Computed values

According to r²SCAN, HfTiZr8In2 (space group C2/m) has a volume of 22.2 Å³/atom.
According to r²SCAN, the (010) facet of YAsSe (space group Pnma) (7.7-Å-thick slab) has an IP of 4.98 eV.
According to HSE, In3Ga5P4As4 (space group Cm) has a calculated density of 4.912 g/cc, an average nearest-neighbor distance ⟨d_NN⟩ of 2.441 Å, an a-axis lattice constant of 13.34 Å, a lattice parameter b of 8.058 Å, a cell length c of 9.685 Å and a cell angle beta (conventional cell) of 133.5 deg.
At the GGA-PBEsol level, the (001) surface of Ba3Pd4Zn4 (space group I-43m) (7.9 Å film) shows a work function of 3.79 eV.
At the WC level, TiVC (space group I-4m2) shows a density of electronic states g(E) within roughly 0.2 eV on either side of the Fermi level of 0.578 states/eV per atom.
According to GGA-PBEsol, the (11-20) facet of calcium oxide (CaO) (space group P6_3/mmc) (9.9-Å-thick slab) has a conduction band minimum below the vacuum level of 1.35 eV. In experiments on CaO (Fm-3m), the electron affinity is 0.8 eV (approximate).
At the HSE level, pyrochlore lutetium titanate (space group Fd-3m) shows a strong optical absorption onset E_onset at 10 μm⁻¹ of 4.619 eV, a spectral reflectance at 589 nm of 14.91 %, an index of refraction at 589 nm of 2.258, a k (589 nm) of 0.000, an index of refraction at 193 nm of 1.848 and a k (193 nm) of 0.845.
At the r²SCAN level, the (10-10) facet of MgYSc2Zn4 (space group R-3m) (6.8-Å-thick slab) shows a calculated band gap of 0.00 eV.
At the WC level, Y2GaSnGe (space group Cm) shows a density of electronic states g(E) within roughly 0.4 eV on either side of the Fermi level of 0.513 states/eV per atom.
At the r²SCAN level, FePt3Ga (space group C2/c) shows a volume of 14.6 Å³/atom.
At the PET-OMAD-S (machine-learned potential) level, the (100) facet of HfIrGe (space group Pnma) (9.7-Å-thick slab) shows a surface formation energy of 2.01 J/m2.
At the HSE level, a film, in (100) orientation, of Zr2Ni2Sb (≈10-Å-thick layer with the outermost Ni substituted by Cu, indices in the ordered crystal's lattice basis) shows a calculated band gap of 0.00 eV.